Calculated properties

| Compound | Space group | System | Theory | Remark | Result |
|---|---|---|---|---|---|
| (110) face of GaAs with no preadsorbed species | - | etch step *GaCl2 + HCl(g) → *GaCl2-Cl + H (on 1 As), where Cl is shared with Ga (HCl splitting its H-Cl bond; once the site has reacted with 2 HCl), periodic slab with a lateral area of 1.35 nm² | r²SCAN+rVV10 | its k-points omit Γ, so the gap may be too wide | highest occupied level of the slab (before the step, relative to vacuum) -5.83 eV; lowest unoccupied level of the slab (before the step, relative to vacuum) -4.17 eV |
| ZrCl4 adsorbed on bare Nb(110) | - | coverage 0.81 per nm², intact | vdW-DF2 | the same calculation in r2SCAN+rVV10 missed its lab check; partly dissociated, with a bond stretched by over 18% | adsorption energy (negative if bound) -2.32 eV |
| reaction of adsorbed Al(CH₃) with adsorbed H to form adsorbed Al and adsorbed CH₄ on Pt(111) | - | - | harmonic transition-state theory on rev-vdW-DF2 | this method missed its lab check on barriers | log10 of the forward rate constant in s⁻¹ (200 °C, per site at unit coverages) -3.5; log10 of the forward rate constant in s⁻¹ (300 °C, per site at unit coverages) -0.8; log10 of the forward rate constant in s⁻¹ (400 °C, per site at unit coverages) 1.2; log10 of the backward rate constant in s⁻¹ (300 °C, per site at unit coverages) 4.7 |
| bimolecular gas-phase exchange TiH₃Cl + AlH₃ → TiH₄ + AlH₂Cl | - | - | PBE0-D3(BJ)//ωB97X-D3(BJ) | not checked against measurements | reaction enthalpy at 298 K 53.3 kJ/mol |
| amorphous phase of In-Ga-Zn-O with 1:4:1 cation stoichiometry | - | O atom (bonded to 2 Ga and 1 Zn; to 2 Ga and 2 Zn without the defect; 2.93 Å from the defect) at an O vacancy holding two H (charge 0; as two H on metals; the missing O was bonded to 1 In, 1 Ga and 1 Zn; nearest metals Zn at 2.1 Å, Ga at 2.2 Å, In at 2.6 Å, Ga at 2.8 Å and Zn at 3.1 Å) | r2SCAN meta-GGA | such values missed their lab check; a learned potential made the glass | quadrupole coupling C_Q of ¹⁷O 4.79 MHz; field-gradient asymmetry η 0.14 |
| rhombohedral Sb2Te3 | R-3m | interstitial Li, with the pure elements as reservoirs | rev-vdW-DF2 with HSE06 band edges | an unsure finite-size correction; a lower state may be missing; not checked against measurements | formation energy with Fermi level in mid gap -0.98 eV; most stable charge with Fermi level in mid gap 1 e |
| gas-phase oxidative addition Rh(hfac)(CO)₂ + HCl → RhH(hfac)Cl(CO)₂ | - | hfac: hexafluoroacetylacetonate | ωB97X-D3(BJ) | - | reaction entropy at 298 K and 1 bar -143.5 J/(mol K); zero-point contribution to the reaction enthalpy 9.7 kJ/mol |
| gas-phase reaction Ru(acac)2(CO) + C6H5OH → RuH(OC6H5)(acac)2(CO) | - | second reactant: a molecular model of a phenolic hydroxyl; surface modeled: an oxidised carbon mask, or a resist; acac: acetylacetonate | ωB97X-D3(BJ) | a species has a lower, rearranged form; the path may end in a higher isomer of the product; a species is a high-lying triplet, not what would really form | H-O distance (broken bond, in the product) 3.80 Å; H-O Mayer bond order (broken bond, in the product) 0.02; Ru-H distance (new bond in the product) 1.57 Å; Ru-H Mayer bond order (new bond in the product) 0.94; Ru-O distance (new bond in the product) 2.25 Å; Ru-O Mayer bond order (new bond in the product) 0.26 |
| Si-I | - | Sb–Te complex (SbSi–TeSi), μ_tot(q = +1) = 0 μB, μ_tot(q = 0) = 1 μB | HISS | it has rearranged away from the named sites; depends on the cell's size; such values missed their lab check | relaxation energy (charge +1, from the geometry of charge 0) 0.03 eV; Huang Rhys factor (charge +1, from the geometry of charge 0) 1.5; effective phonon energy (charge +1, along the +1/0 configuration coordinate) 22 meV; relaxation energy (charge 0, from the geometry of charge +1) 0.03 eV; Huang Rhys factor (charge 0, from the geometry of charge +1) 1.4; effective phonon energy (charge 0, along the +1/0 configuration coordinate) 21 meV |
| ruthenium substituting for aluminum at the Σ9 (221)[11̄0] symmetric tilt grain boundary in CsCl-type NiAl | - | 0.74 nm² per solute atom | DFT (PBEsol) | not checked against measurements; the cut leaves faces that lie above the crystal's plain ones | Rice-Wang change in the work of separation per solute atom (negative if embrittling) (solute at its most stable site on either fracture surface) 0.18 eV |
| Hf-substitutional Sc in freestanding ML 1T-HfS₂ | - | - | rev-vdW-DF2 | depends on the cell's size; not checked against measurements | formation energy when neutral (from hcp Sc and hcp Hf) 0.45 eV |
| gaseous HfCl2(OiPr) | - | name: dichloro(isopropoxo)hafnium | binary-encounter-Bethe (BEB) theory on G0W0 levels//ωB97X-D3(BJ) | not checked against measurements | electron-impact ionization rate coefficient (Maxwellian electrons, kT = 2 eV) 7.4e-16 m³/s; electron-impact ionization rate coefficient (Maxwellian electrons, kT = 3 eV) 5.1e-15 m³/s; electron-impact ionization rate coefficient (Maxwellian electrons, kT = 5 eV) 3.1e-14 m³/s; electron-impact ionization rate coefficient (Maxwellian electrons, kT = 10 eV) 1.6e-13 m³/s |